| Formula | Symmetry | System | Functional | Result |
|---|---|---|---|---|
| La5PSb4 | I4/mmm | - | r2SCAN | volume per atom 33.8 Å^3/atom |
| C6H3I2NO3 | #2 | - | r2SCAN+D3(BJ) | orientationally averaged effective hole mass (harmonic average) 1.334 m_e |
| La2PdMgSb2O2 | #115 | - | HSE06 | DOS within ~0.2 eV of EF 0.187 states/eV per atom |
| MgCo2 | #227 | - | WC | DOS within ~0.2 eV of EF 1.233 states/eV per atom; spin polarisation in the vicinity of the Fermi level -64.62 %; maximum site-projected spin moment 1.493 Bohr magnetons |
| ordered Hg0.125Mg0.875S0.75Se0.25 | #156 | - | PBEsol | elastic constant C33 89.94 GPa; elastic constant C44 14.26 GPa; Voigt-Reuss-Hill Poisson ratio ν_VRH 0.363; polycrystalline longitudinal sound velocity 4.973 km/s; polycrystalline shear wave velocity 2.307 km/s; θD from elastic constants 269.1 K |
| WNi2Ga | #123 | - | PBEsol | K0 224 GPa |
| LiTiPb2O6 | #146 | - | SevenNet-0 (machine-learned potential) | elastic constant C44 33.97 GPa; Voigt-Reuss-Hill Poisson ratio ν_VRH 0.206; polycrystalline longitudinal sound velocity 3.735 km/s; polycrystalline shear wave velocity 2.272 km/s; θD from elastic constants 317.9 K |
| ZrPt2Se4Te2 | P3m1 | - | r2SCAN+rVV10 | DOS within ~0.2 eV of EF 0.183 states/eV per atom |
| BaPbAl4S8 | #89 | -3% biaxial strain parallel to (100) | HSE06 | volume per atom 23.6 Å^3/atom |
| K2TlBr3 | #71 | - | PBEsol | unit-cell parameter a 4.636 Å; cell length b 6.546 Å; cell length c 13.94 Å; density 4.102 g/cm3; mean NN distance 3.272 Å |
| hexagonal La2O3 | P-3m1 | +1.2% shear strain between [0001] and [1-100] | HSE06 | electron effective mass 1.00 m_e |
| Sr2Cu2Cr2TeS5 | Pm | - | PBEsol+DMFT | max. long-lived d moment (PM state) 3.209 Bohr magnetons; largest instantaneous d-electron local moment 3.402 Bohr magnetons |